Q: What does full matrix elements in PBEsol, on HSE06's bands give for ZnAlSbTe [R3m]?
A: The full-matrix-element electron mobility is 1400 cm²/(V s).

Task: estimate the full matrix elements in PBEsol, on HSE06's bands result for NaNbS2 [P63/mmc] (carriers: electrons).
Answer: full-matrix-element electron mobility 110 cm²/(V s)